Computed values

The complex formed by substitutional Al on the Si site and substitutional Be on the Si site in 4H-silicon carbide (4H polytype, charge 0, spin 1/2, on the hexagonal site of Si and the quasi-cubic site of Si, about Cs symmetry, nucleus: Be with 2 C at 1.74 to 1.80 Å, part of the defect, 2.08 Å from the atom with the most spin) was studied in HSE (remark: the ground state is unsure; may be spin-contaminated), where its ⁹Be hyperfine eigenvalue with the smallest magnitude equals 6.51 MHz, its ⁹Be hyperfine eigenvalue with the intermediate magnitude equals 7.53 MHz and its principal hyperfine value of Be-9, largest in magnitude equals 13 MHz.